DFT results

RhH(CO)4* → Rh(CO)4* + H* on Rh(111) precovered with 6.0 CO/nm² (surface cell area 1.01 nm²) was studied in harmonic transition-state theory on rev-vdW-DF2 (remark: this method missed its lab check on clean surfaces' barriers; a ligand is bound by another atom than usual; the layer rearranges into a higher form than its reference, and a lower one may exist), where its log10 of the reverse rate coefficient in s⁻¹ per surface site at 300 °C, for unit coverages of the reacting species equals 4.0.